Task: estimate the r2SCAN-D4//ωB97X-D3(BJ) result for the gas-phase DEA channel CH₂FCHF + e⁻ → CH₂F⁻ + CHF (parent molecule: 1,2-difluoroethyl radical) (remark: not checked against measurements).
Answer: thermochemical threshold E_th(0 K) 3.88 eV

Q: What does PBE0-D3(BJ)//ωB97X-D3(BJ) give for the gas-phase EI fragmentation ReBr₄ + e⁻ → [ReBr₃]⁺ + Br + 2e⁻ (remark: not checked against measurements)?
A: The thermochemical threshold E_th(0 K) is 10.68 eV.

Task: estimate the r2SCAN-D4//ωB97X-D3(BJ) result for the gas-phase dissociative electron attachment e⁻ + Zn(nBu) → Zn + nBu⁻ (remark: not checked against measurements).
Answer: thermochemical threshold E_th(0 K) 0.69 eV

Q: What does CCSD(T)//ωB97X-D3(BJ) give for the electron-induced heterolytic cleavage MoO₂FCl → MoO₂Cl⁺ + F⁻ in the gas phase (remark: not checked against measurements; some of this molecule's thresholds have a large triples correction)?
A: The thermochemical threshold E_th(0 K) is 11.49 eV.

Task: estimate the PBE0-D3(BJ)//ωB97X-D3(BJ) result for the electron-induced heterolytic cleavage VCl₂ → VCl⁺ + Cl⁻ in the gas phase (remark: not checked against measurements).
Answer: thermochemical threshold E_th(0 K) 8.68 eV

Task: estimate the ωB97M-V//ωB97X-D3(BJ) result for the gas-phase dissociative ionization e⁻ + IrCl2(NH2) → IrCl2 + NH2⁺ + 2 e⁻ (remark: not checked against measurements).
Answer: thermochemical threshold E_th(0 K) 13.64 eV

Q: What does B2GP-PLYP-D3(BJ)//ωB97X-D3(BJ) give for the gas-phase dissociative ionization e⁻ + In(C5Me5)Me2 → InMe2 + C5Me5⁺ + 2 e⁻ (remark: not checked against measurements)?
A: The thermochemical threshold E_th(0 K) is 9.19 eV.

Q: What does CCSD(T)//ωB97X-D3(BJ) give for the gas-phase electron-impact dissociative ionization Hf(SH) + e⁻ → SH⁺ + Hf + 2e⁻ (remark: not checked against measurements; an atom's spin-orbit lowering may be too small; the neutral has a lower form)?
A: The thermochemical threshold E_th(0 K) is 14.15 eV.

Q: What does PBE0-D3(BJ)//ωB97X-D3(BJ) give for the gas-phase ion-pair formation e⁻ + PH2(SMe) → PH2⁺ + SMe⁻ + e⁻ (remark: not checked against measurements)?
A: The thermochemical threshold E_th(0 K) is 10.99 eV.

Task: estimate the PBE0-D3(BJ)//ωB97X-D3(BJ) result for the gas-phase dissociative ionization e⁻ + Rh(C5Me5)(CO) → Rh(CO) + C5Me5⁺ + 2 e⁻ (remark: not checked against measurements; a ground state's spin is unsure).
Answer: thermochemical threshold E_th(0 K) 9.53 eV

Task: estimate the PBE0-D3(BJ)//ωB97X-D3(BJ) result for the dissociative attachment process e + CuClBr → Cl + CuBr⁻ in the gas phase (remark: not checked against measurements; the double hybrid and the other functionals disagree).
Answer: thermochemical threshold E_th(0 K) 1.34 eV

Task: estimate the PBE0-D3(BJ)//ωB97X-D3(BJ) result for the gas-phase dissociative ionization e⁻ + InHEt → InH + C2H5⁺ + 2 e⁻ (remark: not checked against measurements).
Answer: thermochemical threshold E_th(0 K) 9.09 eV

Q: What does PBE0-D3(BJ)//ωB97X-D3(BJ) give for the gas-phase ion-pair formation e⁻ + YOBr → YBr⁺ + O⁻ + e⁻ (remark: not checked against measurements)?
A: The thermochemical threshold E_th(0 K) is 11.70 eV.

Task: estimate the ωB97M-V//ωB97X-D3(BJ) result for the gas-phase dissociative electron attachment e⁻ + MoO2Cl2(OMe2) → MoOCl2(OMe2)⁻ (as loosely held pieces) + O (remark: not checked against measurements).
Answer: thermochemical threshold E_th(0 K) 3.81 eV

Q: What does CCSD(T)//ωB97X-D3(BJ) give for the reaction CF₃SH(g) + e⁻ → CF₃(g) + SH⁻(g) (parent molecule: trifluoromethanethiol) (remark: not checked against measurements)?
A: The thermochemical threshold E_th(0 K) is 1.03 eV.

Task: estimate the r2SCAN-D4//ωB97X-D3(BJ) result for the electron-induced heterolytic cleavage SiFI₃ → SiFI₂⁺ + I⁻ in the gas phase (remark: not checked against measurements).
Answer: thermochemical threshold E_th(0 K) 7.53 eV

Task: estimate the ωB97M-V//ωB97X-D3(BJ) result for the gas-phase ion-pair formation e⁻ + TiF2(OH)2 → TiF2(OH)⁺ + OH⁻ + e⁻ (remark: not checked against measurements).
Answer: thermochemical threshold E_th(0 K) 11.41 eV

Q: What does CCSD(T)//ωB97X-D3(BJ) give for the gas-phase DEA reaction CF₂I₂ + e⁻ → CF₂I + I⁻ (remark: not checked against measurements)?
A: The thermochemical threshold E_th(0 K) is -0.96 eV.

Task: estimate the CCSD(T)//ωB97X-D3(BJ) result for the gas-phase dissociative electron attachment e⁻ + GeH3(NEtMe) → GeH2(NEtMe) + H⁻ (remark: not checked against measurements).
Answer: thermochemical threshold E_th(0 K) 2.67 eV

Task: estimate the r2SCAN-D4//ωB97X-D3(BJ) result for the dissociative attachment process e + RuF₃ → F + RuF₂⁻ in the gas phase (remark: not checked against measurements).
Answer: thermochemical threshold E_th(0 K) 1.61 eV

Task: estimate the ωB97M-V//ωB97X-D3(BJ) result for the gas-phase dissociative ionization e⁻ + ZrCp(NMe2) → ZrCp⁺ + NMe2 + 2 e⁻ (remark: not checked against measurements).
Answer: thermochemical threshold E_th(0 K) 9.16 eV

Q: What does CCSD(T)//ωB97X-D3(BJ) give for the gas-phase ion-pair formation e⁻ + Al(SiH3)Cl → Al(SiH3)⁺ + Cl⁻ + e⁻ (remark: not checked against measurements)?
A: The thermochemical threshold E_th(0 K) is 7.66 eV.

Task: estimate the ωB97M-V//ωB97X-D3(BJ) result for the dipolar dissociation (DD) channel e⁻ + NbO₂(OH) → [OH]⁻ + [NbO₂]⁺ + e⁻ (gas phase) (remark: not checked against measurements).
Answer: thermochemical threshold E_th(0 K) 11.06 eV

Q: What does r2SCAN-D4//ωB97X-D3(BJ) give for the gas-phase DEA reaction SeOF + e⁻ → SeO + F⁻ (remark: not checked against measurements)?
A: The thermochemical threshold E_th(0 K) is 0.16 eV.

Q: What does r2SCAN-D4//ωB97X-D3(BJ) give for the gas-phase dissociative ionization e⁻ + SiF2(NH3) → SiF(NH3)⁺ + F + 2 e⁻ (remark: not checked against measurements)?
A: The thermochemical threshold E_th(0 K) is 12.49 eV.

Q: What does ωB97M-V//ωB97X-D3(BJ) give for the formation of the H₂O⁺/BCl⁻ ion pair in electron collisions with free BCl(OH₂) molecules (remark: not checked against measurements)?
A: The thermochemical threshold E_th(0 K) is 12.71 eV.

Q: What does PBE0-D3(BJ)//ωB97X-D3(BJ) give for the gas-phase ion-pair formation e⁻ + SnMe3(OMe) → SnMe2(OMe)⁺ + CH3⁻ + e⁻ (remark: not checked against measurements)?
A: The thermochemical threshold E_th(0 K) is 9.41 eV.

Q: What does PBE0-D3(BJ)//ωB97X-D3(BJ) give for the dissociative attachment process e + PtCl(CO) → Cl + Pt(CO)⁻ in the gas phase (remark: not checked against measurements)?
A: The thermochemical threshold E_th(0 K) is 2.08 eV.

Task: estimate the r2SCAN-D4//ωB97X-D3(BJ) result for the gas-phase dissociative ionization e⁻ + SiCl3(StBu) → SiCl3⁺ + StBu + 2 e⁻ (remark: not checked against measurements).
Answer: thermochemical threshold E_th(0 K) 11.50 eV

Task: estimate the PBE0-D3(BJ)//ωB97X-D3(BJ) result for the gas-phase ion-pair formation e⁻ + GaH2(NHMe) → GaH2⁻ + NHMe⁺ (rearranged) + e⁻ (remark: not checked against measurements).
Answer: thermochemical threshold E_th(0 K) 8.52 eV

Q: What does CCSD(T)//ωB97X-D3(BJ) give for the gas-phase dissociative ionization e⁻ + SbCl2(NCO) → SbCl2⁺ + NCO + 2 e⁻ (remark: not checked against measurements)?
A: The thermochemical threshold E_th(0 K) is 11.69 eV.

Task: estimate the ωB97M-V//ωB97X-D3(BJ) result for the gas-phase ion-pair formation e⁻ + SiMe3(SMe) → SiMe3⁺ + SMe⁻ + e⁻ (remark: not checked against measurements).
Answer: thermochemical threshold E_th(0 K) 8.17 eV